Computed values

1. tetragonal (P42/nmc) ZrO2 with Sc on 3.12% of the cation sites and F on 1.56% of the anion sites, stress-free, one quasi-random Zr31ScO63F cell: DFT (LDA) (remark: the same calculation in r2SCAN+rVV10 missed its lab check) energy relative to the polar orthorhombic Pca2_1 phase 15.5 meV per formula unit
2. the gas-phase dissociative ionization e⁻ + Pt(OAc)2 → Pt(OAc)⁺ + OAc + 2 e⁻: PBE0-D3(BJ)//ωB97X-D3(BJ) (remark: not checked against measurements) E$_{th}$ (thermochemical, 0 K) 12.67 eV
3. an O vacancy with added H near the interface of orthorhombic Hf0.5Zr0.5O2(100) on amorphous SiO2, 0.7 Å into the orthorhombic Hf0.5Zr0.5O2 from interface 1: DFT-HSE06 (remark: one site in one model; this method missed its lab check) isotropic 91Zr hyperfine parameter at the most spin-polarized atom in charge state 0 102.8 MHz
4. amorphous 3:1:2 indium-gallium-zinc oxide, In atom (neighbours O at 2.09, 2.10, 2.13, 2.14 and 2.15 Å; nearest metal Ga at 3.30 Å; 5.22 Å from the defect) at an O vacancy (charge +1; the missing O was bonded to 1 In, 1 Ga and 2 Zn; nearest metals Zn at 2.1 Å, Zn at 2.1 Å, In at 2.5 Å, Ga at 2.9 Å and Ga at 3.2 Å): DFT-r2SCAN (remark: not checked against measurements; a learned potential made the glass; it may ionize in a larger cell; this method's Ga and In couplings were 30 to 70% too small in two measured radicals; the isotropic part lacks core polarization; this form is never the stable one in HSE06) isotropic hyperfine parameter a for In-115 195 MHz, principal hyperfine parameter A$_{ii}$ of ¹¹⁵In (smallest in magnitude) 193 MHz, ¹¹⁵In hyperfine coupling tensor principal component (intermediate in magnitude) 194 MHz, principal hyperfine parameter A$_{ii}$ of ¹¹⁵In (largest in magnitude) 198 MHz
5. InMe3 adsorbed on bare Ni(111), coverage 1.20 per nm², reacted: split into InCH3 (on Ni) and 2 × CH3 (on Ni), 2 In-C bonds opened: r2SCAN+rVV10 (remark: this method missed its lab check; other products may be lower) reaction energy for chemisorption from the gas, with reaction at the surface (negative = exothermic) -3.27 eV
6. amorphous HfO$_{2}$ surface with an OH density of 6.7 nm⁻², reaction O-H* + HfCp(NMe2)3 → O-Hf(C5H5)(NMe2)2* + HNMe2 (HfCp(NMe2)3 = (cyclopentadienyl)tris(dimethylamido)hafnium) at a full inhibitor layer of bis(dimethylamino)dimethylsilane (bound by SiMe2(NMe2)2 + H* → SiC4H12N* + C2H7N; 1.7 per nm²), 1.19 nm² surface unit cell: optB88-vdW//r2SCAN+rVV10 (remark: not checked against measurements; a product has no bond to the surface, and might desorb; a surface atom is drawn up, over an unknown barrier; one patch of a glass that a learned potential made) reaction energy from the separated reactants to the adsorbed products -0.23 eV, reaction energy from the separated reactants to the separated products 0.13 eV
7. amorphous 1:1:2 indium-gallium-zinc oxide, O atom (bonded to 4 In; 2.86 Å from the defect) at an O vacancy holding two H (charge 0; as two H on metals; the missing O was bonded to 2 In and 2 Zn; nearest metals Zn at 1.8 Å, In at 2.2 Å, In at 2.4 Å, Zn at 3.0 Å and Ga at 3.4 Å): DFT-r2SCAN (remark: not checked against measurements; a learned potential made the glass; with the core hole its sign may differ) initial-state contribution to the O 1s binding energy shift from the average over O atoms in the defect-free film 0.00 eV, initial-state O 1s core-level shift (CLS) from the same atom's binding energy in the pristine structure -0.13 eV
8. γ-ZrNiH$_{3}$, r2SCAN-relaxed structure, a < c < b: r2SCAN + spin-orbit coupling + Boltzmann transport with a constant mean free path (remark: not checked against measurements) transverse orbital magnetoresistance ratio averaged over three axes for field times mean free path of 100 T nm 0.81 %, transverse orbital magnetoresistance ratio averaged over three axes for field times mean free path of 1000 T nm 23 %, longitudinal orbital MR ratio [ρ(B) − ρ(0)]/ρ(0) at Bℓ = 100 T nm, three-axis mean 0.15 %, longitudinal orbital MR ratio [ρ(B) − ρ(0)]/ρ(0) at Bℓ = 1000 T nm, three-axis mean 5.5 %
9. diamond cubic Si in Fd-3m, B on Si's site next to interstitial F, charge 0, C1 but nearly Cs symmetry: HSE06 at r2SCAN's lattice average distance between the defect F and its 2 neighbouring Si atoms in a supercell of 64 lattice sites sampled at a single k-point 1.751 Å, average distance between the defect B and its 2 neighbouring Si atoms in a supercell of 64 lattice sites sampled at a single k-point 2.043 Å
10. bare Ru(0001), surface Ru atom (bonded to 9 Ru, and to Cl and Si of the adsorbate; level with the adsorbate-free surface's top heavy atom) beside reacted SiCl4 (split into Cl3Si (on Ru) and Cl (on Ru)), coverage 0.99 per nm²: RPBE ΔSCF on r2SCAN+rVV10 geometries (remark: its lab check passed, but had no case like this; other products may be lower) E$_{B}$(Ru 3d5/2) (E$_{F}$ = 0, calibrated to one experimental line) 279.77 eV, E$_{B}$(Ru 3d5/2) − E$_{B}$(substrate Ru 3d5/2) -0.22 eV
11. alpha-quartz SiO2 in P3221, Pb on Si's site, charge +1, spin 1/2, about C1 symmetry, nucleus: Si with 4 O at 1.60 to 1.64 Å, 3.79 Å from the atom with the most spin: DFT-HSE06 (remark: HSE06, which gave the structure, may spread the hole too far; the isotropic part lacks core polarization) ²⁹Si A-tensor principal component of least magnitude 2.72 MHz, median-magnitude eigenvalue of A(²⁹Si) 3.85 MHz, largest-magnitude principal value of the ²⁹Si hyperfine tensor 3.94 MHz
12. t-ZrO$_{2}$:Lu (P42/nmc) with 6.25% Lu on the cation sublattice and 1.56% charge-compensating V_O on the O sublattice, in-plane cell vectors of the polar phase's (001) plane scaled by -2% biaxial strain, own orientation of lowest energy, one special quasi-random Zr$_{30}$Lu$_{2}$O$_{63}$ cell: r2SCAN+rVV10 (remark: not checked against measurements) pseudocubic lattice parameter, shortest axis 4.970 Å, b$_{pc}$ (a$_{pc}$ ≤ b$_{pc}$ ≤ c$_{pc}$) 5.131 Å, maximum pseudocubic lattice parameter 5.169 Å